DFT results

- ordered CoNiAs0.25P0.75 (I4mm, No. 107): vdW-DF2 mixing enthalpy with respect to P4/nmm CoNiP and P4/nmm CoNiAs 8.013 meV per atom
- ordered SbSeBr0.25Cl0.75 (P3m1, No. 156): rVV10 electron effective mass m* 0.28 m_0
- SrAs2O6 (C2/m), on the lattice of SrV2O6: DSH computed lowest direct band-gap energy E_dir 5.468 eV
- W6ZnSi (Pm-3, No. 200): PBEsol polycrystalline Poisson's ratio ν (Hill average) 0.277, longitudinal sound velocity vl (polycrystalline) 5.377 km/s, aggregate shear-wave velocity VS 2.988 km/s, elastic Debye temperature θD 403.3 K
- V5Ru3 (Cmmm, No. 65): r2SCAN average volume per atom 13.2 A^3/atom
- IF3 (iodine trifluoride) (Cmc2_1, No. 36), at p = 1 GPa: rVV10 a 5.284 angstrom, lattice parameter b 7.371 angstrom, unit cell dimension c 6.735 angstrom, density 4.657 g/cm^3, mean nearest-neighbor separation 2.012 angstrom, minimum first-shell coordination distance d_min of F 1.940 angstrom
- AuAsTe4 (C2/m, No. 12), at p = 4.5 GPa: PBEsol (remark: without LO-TO splitting) highest optical phonon frequency at Γ 174 cm⁻¹
- Ti4ZnInO2 (P-6m2, No. 187), under biaxial strain of +2.4% in the (10-10) plane: HSE06 (remark: without LO-TO splitting) highest optical phonon frequency at Γ 485 cm⁻¹